According to r2SCAN+D3(BJ)-ATM, Cd substituting for In in InNbO4 (P2/c) (1 in 4) has a net spin moment of the cell of 1 μB and a largest spin moment on one atom of 0.155 μB.
According to r2SCAN, Pd2IrMg6 (No. 164) has a lattice constant a of 4.557 Å, a lattice constant c of 8.568 Å, a density of 5.935 g/cm³, a mean distance to the nearest neighbour of 2.669 Å and a shortest distance between two atoms of 2.559 Å.
According to r2SCAN, a substitutional tellurium impurity at the arsenic site (TeAs) in chalcopyrite SnCdAs2 (No. 122) (substitution level 1/20) has a lattice constant a of 6.174 Å, a lattice constant c of 12.13 Å, a mean distance from the doped site to its 4 nearest neighbours of 2.899 Å and a change in volume per atom of 1.734 %.
According to r2SCAN+D3(BJ), a 2D sheet of InGeS3 (No. 162) (number of layers: 1) has a formation energy of -0.6 eV/atom.